First-principles data

crystal & symmetry & case & functional & remark & electron affinity [eV] \\
\hline
Sn2PtS3Se3 & Cm & sheet, 2 layers & HSE06@PBE & doubtful & 4.62 \\